Formula & Space group & System & Theory & Remark & Result \\
\hline
MnTiF₆ (manganese(II) hexafluorotitanate) & No. 2 & - & r²SCAN & - & G_VRH 22.21 GPa; Young's modulus E in the Hill approximation 43.97 GPa; largest local spin magnetic moment μ_spin 4.392 Bohr magnetons; Poisson's ratio (Hill) -0.010; longitudinal wave velocity of the polycrystalline aggregate 3.673 km s⁻¹; polycrystalline shear wave velocity 2.610 km s⁻¹ \\
ZnAuAg₃ & No. 8 & Cm ordered phase, 100% dissimilar pairs & r²SCAN & doubtful: the k-mesh, or the interpolation on it, may be too coarse & unit-cell edge length a 8.880 Å; c lattice constant 6.263 Å \\
vacancy-ordered double perovskite rubidium hexachlorostannate & - & - & GGA-PBEsol & - & G_VRH 7.30 GPa; Young's modulus E in the Hill approximation 18.58 GPa; elastic modulus C11 20.63 GPa; elastic modulus C12 10.08 GPa; elastic modulus C44 9.08 GPa \\
Cr4AgZnO8 & F-43m & - & GGA-PBEsol & - & incompressibility 187 GPa \\